Simulation summary

Nb_Mg in MgO (space group Fm-3m) (charge +2, spin 1/2, about D4h symmetry, nucleus: Nb with 6 O at 2.00 to 2.09 Å, part of the defect and with the most spin) was studied in PBEsol on HSE06 geometries (remark: transition-metal guests' couplings missed their lab check; much of the isotropic part may be the PAW potential's error; the PAW potential put a test molecule's isotropic part far off; the orbital term is left out, and may be large), where its isotropic HFCC of niobium-93 equals -155 MHz.